- Ti2Al3(100) slab (space group I4/mmm), 4.2-Å-thick slab: r²SCAN surface energy σ 1.70 J/m2
- Cs2PtF6 (space group P-3m1), (11-20) surface, 9.3 Å film: TM (remark: doubtful: it includes the strain energy of another functional's geometry) surface energy σ 0.36 J/m2
- Pt3In(0001) slab (space group P63/mmc), 11.5-Å-thick slab: HSE06 (remark: doubtful: it includes the strain energy of another functional's geometry) surface energy σ 1.43 J/m2
- ScAu4(001) slab (space group I4/m), 6.0-Å-thick slab: HSE03 (remark: doubtful: it includes the strain energy of another functional's geometry) surface energy σ 1.36 J/m2
- K2PdTe2 (space group Immm), (100) surface, 10.0 Å film: HISS (remark: doubtful: it includes the strain energy of another functional's geometry) surface energy σ 0.63 J/m2
- Ag2GeS3(010) slab (space group Cc), 12.1-Å-thick slab: rev-vdW-DF2 (remark: doubtful: it includes the strain energy of another functional's geometry) surface energy σ 0.46 J/m2
- BaC2 (barium acetylide) (space group C2/c), (010)-oriented surface, 7.1-Å-thick slab: r²SCAN (remark: doubtful: the cells may differ in a second way, such as a distortion that only some of them made, so their differences needn't come from the stated change) surface energy σ 0.69 J/m2
- Cs3Au2Br(110) slab (space group P4/mmm), 8.9-Å-thick slab: r2SCAN+D3(BJ) (remark: doubtful: it includes the strain energy of another functional's geometry) surface energy σ 0.24 J/m2
- Ti5Te(100) slab (space group Cmmm), 4.0-Å-thick slab: GGA-PBEsol surface energy σ 1.57 J/m2
- La2In (space group Pnma), (010) surface, 5.5 Å film: HSE06 (remark: doubtful: it includes the strain energy of another functional's geometry) surface energy σ 0.73 J/m2
- TlCO2H(001) slab (space group Pnna), 8.7-Å-thick slab: r2SCAN+SOC (remark: doubtful: it includes the strain energy of another functional's geometry) surface energy σ 0.24 J/m2
- Cu (copper) (space group R-3m), (10-11)-oriented surface, 10.8-Å-thick slab: r²SCAN surface energy σ 1.62 J/m2 [observed: Cu (fcc, Fm-3m): mean surface energy = 1.7 J/m²]
- BaAgZn2 (space group R3m), (11-20) surface, 9.0 Å film: r2SCAN+SOC surface energy σ 0.70 J/m2
- AgCu(110) slab (space group P4/mmm), 6.1-Å-thick slab: SevenNet-l3i5 (machine-learned potential) surface energy σ 1.03 J/m2
- Hf5Ru4In(110) slab (space group P4/mmm), 6.7-Å-thick slab: HSE06 (remark: doubtful: it includes the strain energy of another functional's geometry) surface energy σ 2.24 J/m2
- CsCaMnCl6(100) slab (space group C2), 10.4-Å-thick slab: HSE06 surface energy σ 0.13 J/m2
- LaCoNiAs2(100) slab (space group I-4m2), 8.1-Å-thick slab: HISS (remark: doubtful: it includes the strain energy of another functional's geometry) surface energy σ 0.99 J/m2
- TiAl (titanium aluminide) (space group Pmma), (010)-oriented surface, 13.5-Å-thick slab: EAM (force field) surface energy σ 1.13 J/m2
- CuGeNO(010) slab (space group Pmc21), 20.2-Å-thick slab: r²SCAN surface energy σ 1.51 J/m2
- MgLaYAg(110) slab (space group P4mm), 10.6-Å-thick slab: r²SCAN surface energy σ 0.95 J/m2
- In2AlAs3(10-10) slab (space group P-3m1), 6.8-Å-thick slab: GGA-PBEsol surface energy σ 0.53 J/m2
- HfN (hafnium mononitride) (space group P63/mmc), (11-20)-oriented surface, 4.7-Å-thick slab: GGA-PBEsol surface energy σ 2.80 J/m2
- ordered Cd0.8Zn0.2S(100) slab (space group Imm2), 6.1-Å-thick slab: PET-OMAD-S (machine-learned potential) surface energy σ 0.45 J/m2
- Y4Au3Zn(110) slab (space group P4/mmm), 12.6-Å-thick slab: PET-OMat-S (machine-learned potential) surface energy σ 0.90 J/m2